Compound; Space group; System; Method; Remark; Result
TiAl3O6; No. 146; -; WC; doubtful: it includes the strain energy of another functional's geometry; formation energy -3.0 eV/atom
monoclinic scheelite BiVO4; -; tin on the bismuth site (Sn(Bi)), 1/4 substitution; r2SCAN; -; "cell length a 7.196 angstrom; b 11.52 angstrom; unit cell dimension c 5.076 angstrom; ⟨d⟩ from the doped site to its 8 NNs 2.362 angstrom; relative change in volume per atom -2.603 %"
YSc2In3N6; No. 8; neutral indium-site vacancy (V(In)) (site 2 of 3), 24-atom supercell; r²SCAN+rVV10; -; largest local spin magnetic moment μ_spin 0.354 μB
CsGaS2-mC16; No. 15; neutral cesium-site vacancy (V(Cs)), 32-atom simulation cell, with respect to the elemental phases; r²SCAN+D4; doubtful: it includes the strain energy of another functional's geometry; energy of formation 4.5 eV